At the DFT (r2SCAN) level, an O atom (bonded to 3 In and 1 Zn; 2.78 Å from the defect) at an O vacancy (charge 0; the missing O was bonded to 1 In and 2 Ga; nearest metals In at 1.4 Å, Ga at 1.8 Å, Ga at 2.3 Å, In at 3.5 Å and In at 3.5 Å) in amorphous phase of In-Ga-Zn-O with 3:1:1 cation stoichiometry (remark: such values missed their lab check; a learned potential made the glass; it may ionize in a larger cell) shows a quadrupole coupling C_Q of ¹⁷O of 3.45 MHz and a field-gradient asymmetry η of 0.42. According to optB88-vdW//rev-vdW-DF2, Ru(PF<sub>3</sub>)<sub>5</sub> adsorbed on NH-precovered Ru(0001) with 5.7 NH per nm² (surface cell area 1.59 nm²) (remark: the same calculation in rev-vdW-DF2 missed its lab check on clean surfaces) has an adsorption energy (negative if bound) of -0.84 eV and a change in adsorption energy from the clean surface (positive if weaker) of -0.10 eV. According to r²SCAN ΔSCF on r²SCAN+rVV10 geometries, a C atom (in C12H9Co2O6; bonded to O and Co; one of 2 alike) of reacted dicobalt hexacarbonyl tert-butylacetylene (split into C12H9Co2O6 (on Pt) and H (on Pt)) on bare Pt(111) (coverage 0.94 per nm²) (remark: its lab check passed, but had no case like this; other products may be lower) has a core-level C 1s binding energy (from the Fermi level, calibrated to one measured line) of 286.01 eV. At the PBEsol on r²SCAN+rVV10 geometries level, a wurtzite-phase Al<sub>0.67</sub>Sc<sub>0.33</sub>N (0001) layer between two grounded Ti-terminated TiN (111) contacts (8 cation planes thick, ordered alloy with zigzag chains of the rarer cation, rock-salt TiN strained to fit the film, abrupt single-domain model, with Ru in place of the metal of the electrode's first plane at its top interface) (remark: not checked against measurements; the electrode is strained by up to 5.6%; an electrode reconstructed; such voltages were far off in lab checks, mostly with the wrong sign) shows a built-in voltage (top electron barrier minus bottom, at zero displacement field) of 0.50 V. At the rev-vdW-DF2 level, the reaction N2O* → N2* + O* on Ir(111) precovered with 3.1 acac per nm² (1.61 nm² cell, acac: acetylacetonate) (remark: this method missed its lab check on clean surfaces' barriers; an adsorbed state may be short-lived; the layer has a lower arrangement that the search missed; the search may have missed a lower arrangement of the layer) shows an activation barrier from the adsorbed reactant of 0.03 eV. According to TASK on r²SCAN geometries, S-substituted 4H-SiC (P63mc, dopant concentration 7.6×10²⁰ cm⁻³, 1.56% of Si positions) (neutral charge state, periodic dopant images, hexagonal site coordinated by 4 C, cell held at the pristine r2SCAN lattice, point symmetry m (Cs), SOC neglected) (remark: not checked against measurements; another form is close in energy, and other methods may prefer it) has a shift on doping of the fourth-lowest level into which the conduction band edge splits of 0.099 eV and a spectral weight of the fourth-lowest level into which the conduction band edge splits of 17 %. According to LAK ΔSCF on r²SCAN geometries, a Zn atom (neighbours O at 1.92, 1.93, 1.93 and 2.25 Å; nearest metal In at 3.23 Å; 2.86 Å from the defect) at interstitial H (charge +1; as a hydroxyl; nearest metals In at 2.5 Å, In at 2.6 Å, Zn at 2.7 Å, In at 2.8 Å and Zn at 2.9 Å) in amorphous InZnO_x (In/Zn = 2/1) (remark: not checked against measurements; a learned potential made the glass; without the cell's charged background, about 0.2 eV higher per unit of positive charge) has a core-level Zn 2p binding-energy shift (relative to its element's mean in the defect-free film) of 0.09 eV. At the one-shot HSE06 on r²SCAN+rVV10 orbitals and geometries level, a freestanding (001)-oriented ZrO<sub>2</sub> thin film 6 cation layers thick, cut from the ferroelectric orthorhombic Pca2_1 phase (polar axis: c, cell: 1x2 (53 Å²), adsorbates per cell: 2 each of OH⁻ (positive face) and H⁺ (negative face), dopants per cell: 1 Be on Zr sites (middle layers), O vacancies per cell: 1) (remark: not checked against measurements; includes a rearrangement of a face) shows a solution energy (taking up wurtzite BeO and giving off monoclinic ZrO2) of 1.203 eV per Be. At the r²SCAN molecular dynamics level, the recoil ejection of GaCl from the surface of initially bare amorphous InGaZnO<sub>4</sub>, then with 7.7 HCl per nm² added (kick along the outward normal to the group GaCl as a whole with ligands that it shared with its neighbours, which has 3 Ga-O, 1 Ga-Cl and 1 Cl-Zn bonds to the surface and whose Ga lies 4.11 Å below the highest atom, 1.16 nm² cell at 0 K, one trajectory after a recoil of 12.54 eV, the departing fragment being the kicked atoms with any ligands that hung on them, less any that have broken away) (remark: may be off, as the trajectory didn't conserve energy well; a learned potential made the glass) shows a greatest force pulling the departing fragment back of 5.20 eV/Å and a rise of the departing fragment at the greatest force of 0.55 Å. According to r²SCAN on r²SCAN+rVV10 geometries, an Al atom (in C2H6AlO; bonded to O and C, and to 2 O of the surface) of the adsorbed product of the step O-AlEt2* + H2O → O-AlEt(OH)* + C2H6 (earlier: AlEt3 monomer binds at O-H and loses Et as C2H6) on hydroxylated hexagonal La2O3(0001), with 10.0 OH per nm² (coverage 0.83 per nm²) (remark: one of several forms of this termination; the surface is metastable, as it has a lower form; the product may have lower forms) has a Bader charge of Al (ground state) of 2.41 e. According to rev-vdW-DF2, Rh(CH<sub>2</sub>CHCH<sub>2</sub>)<sub>3</sub> on I-precovered Rh(111) (3.8 I/nm²) (surface cell area 1.57 nm²) (remark: this method missed its lab check on clean surfaces) has an adsorption energy (negative if bound) of -1.10 eV. At the HISS level, C replacing O (C<sub>O</sub>) in α-Al<sub>2</sub>O<sub>3</sub> (net spin moment: 1 μB for charge -1, 0 μB for charge -2, metastable defect configuration for charge -1) shows a mass-weighted displacement ΔQ between the charge states (-1/-2) of 1.60 amu^½ Å and a largest displacement of an atom between the charge states (-1/-2) of 0.13 Å. According to DFT (r2SCAN), a Zn atom (bonded to 4 O; 2.90 Å from the defect) at an O vacancy holding one H (charge +1; as H on metal; the missing O was bonded to 2 In and 1 Zn; nearest metals In at 2.0 Å, Zn at 2.1 Å, In at 2.1 Å, Zn at 2.9 Å and Ga at 3.6 Å) in amorphous phase of In-Ga-Zn-O with 2:1:2 cation stoichiometry (remark: such values missed their lab check; a learned potential made the glass) has a quadrupole coupling C_Q of ⁶⁷Zn of 14.4 MHz and a field-gradient asymmetry η of 0.74. According to ωB97M-V/SMD//B3LYP-D4, the aqueous cleavage of the Ge-Si bond of Ge(OH)3-SiH3 (a cluster model of SiGe) by HF2⁻ with NH4⁺ (3 further explicit waters, etchant at 1 mol/L, its parts already together, associative path) (remark: this method missed its lab check; the change with temperature is unreliable; ωB97M-V's barriers for Ge and SiGe are far above those from measured etch rates) has a Gibbs energy barrier at 80 °C (largest rise from the reactants or any minimum reached first) of 173.5 kJ/mol and a log10 of the Eyring rate per bond in s⁻¹ (80 °C, 1 mol/L of preassociated etchant) of -12.8. According to HISS, N on Ge's site with added H near the interface of GeO2 on Ge(001) (4.0 Å into the Ge from interface 1) (remark: one site in one model; shallow levels aren't counted) has a stable charge with the Fermi level at the VBM of Ge of 0.00 e and a stable charge with the Fermi level at the CBM of Ge of -2 e. According to RPBE, diffusion of the interstitial B in bulk NiAl (remark: the same calculation in r2SCAN missed its lab check) has a migration barrier of 0.17 eV. According to HSE06 on r²SCAN geometries, an In atom (bonded to 5 O; 3.22 Å from the defect) at an O vacancy (charge 0; the missing O was bonded to 2 In and 1 Ga; nearest metals Ga at 1.5 Å, In at 1.6 Å, In at 2.3 Å, In at 3.2 Å and In at 3.5 Å) in amorphous phase of In-Ga-Zn-O with 10:1:1 cation stoichiometry (remark: such values missed their lab check, which had only other elements; a learned potential made the glass) has a quadrupole coupling C_Q of ¹¹⁵In of -299 MHz. At the r²SCAN+rVV10 level, the reaction Si-CH3 + H2S → Si-SH + CH4 of one molecule with one Si-CH3 bond in methylated silica glass (SiCOH) with three Si atoms per methyl group (simulation cell Si<sub>30</sub>C<sub>10</sub>O<sub>55</sub>H<sub>30</sub>) (one representative site, d(Si–C) = 1.84 Å, attacked Si bound to 3 O + 1 C, leaving C to 3 H + 1 Si, ∠Si–C–X = 110°, 111°, 111°) (remark: this method missed its lab check on reaction energies; the glass is a bond-switching model) shows a reaction energy (from the free gas and the empty glass, with the by-product removed to the gas, negative if favourable) of -0.61 eV. According to optB86b-vdW on r²SCAN geometries, Rh in solid solution in IrSi (No. 62) (rich limits from the elemental reference phases or the onset of spontaneous vacancy formation, neglecting secondary compound phases) (remark: the same calculation in r2SCAN missed its lab check; this route is in doubt) has an equilibrium activation energy of diffusion by Ir vacancies, from its most stable site (Ir-rich) of 4.30 eV, an equilibrium activation energy of diffusion by Si vacancies, from its most stable site (Ir-rich) of 4.53 eV, an equilibrium activation energy of diffusion by Ir vacancies, from its most stable site (Si-rich) of 3.00 eV and an equilibrium activation energy of diffusion by Si vacancies, from its most stable site (Si-rich) of 8.41 eV. At the r²SCAN+rVV10 level, one Ni atom adsorbed on the W(110) slab with an applied equibiaxial tensile strain of 3% shows a distance to the nearest W atom (at the easiest hop's saddle) of 2.34 Å, a height above the clean surface's outermost atom (at the easiest hop's saddle) of 1.81 Å, a Bader charge (at the easiest hop's saddle) of -0.36 e and a magnitude of its Hirshfeld spin moment (at the easiest hop's saddle) of 0.00 μB. According to r²SCAN+rVV10, a single W adatom on Cu(111) with Zr in a quarter of its top layer (remark: the added element's arrangement is assumed) has a distance to the nearest Cu atom (at the easiest hop's saddle) of 2.31 Å, a height above the clean surface's outermost atom (at the easiest hop's saddle) of 1.30 Å, a Bader charge (at the easiest hop's saddle) of -0.49 e and a magnitude of its Hirshfeld spin moment (at the easiest hop's saddle) of 0.00 μB. At the HSE06 ΔSCF on r²SCAN+rVV10 geometries level, a Si atom (bonded to 2 N and 2 C) of intact adsorbed SiMe2(NMe2)2 on pristine GaAs (110) facet (at a coverage of 0.74/nm²) (remark: not checked against measurements) shows a core-level Si 2p3/2 binding-energy shift (relative to Si bonded to 2 N and 2 C in gaseous SiMe2(NMe2)2) of 0.50 eV. According to hybrid DFT (HSE06), a W–N defect pair (W<sub>Hf</sub>–N<sub>O</sub>) in ordered Hf<sub>0.5</sub>Zr<sub>0.5</sub>O<sub>2</sub> (No. 7) (atomically ordered alloy, global-minimum geometry for each charge state q) (remark: the supercell may bias an open shell's anisotropy; not checked against measurements) has a slope of the formation energy with tensile biaxial strain in the (001) plane (charge 0) of -39 meV/% and a slope of the formation energy with tensile strain under uniaxial stress along [100] (charge 0) of -57 meV/%. According to r²SCAN ΔSCF on r²SCAN+rVV10 geometries, a surface Hf atom (bonded to 4 F and 4 O; 2.2 Å below the adsorbate-free surface's top heavy atom) beside intact adsorbed AsH3 on fluorinated monoclinic HfO<sub>2</sub>(-111) surface (18.3 F/nm²) (at a coverage of 0.76/nm²) (remark: its lab check passed, but had no case like this; the surface is metastable, as it has a lower form; a bond of the surface opens; less sure for a transition metal in a compound) has a core-level Hf 4f7/2 binding-energy shift (relative to the substrate's own line) of 0.99 eV, an initial-state part of the Hf 4f7/2 shift (relative to the substrate's own line) of 0.69 eV and a final-state (screening) part of the Hf 4f7/2 shift (relative to the substrate's own line) of 0.30 eV.